Computed values

* Pt2CuLi (Pmmm, No. 47): MACE-MPA-0 (machine-learned potential) (remark: without LO-TO splitting) top zone-centre optical mode 384 cm-1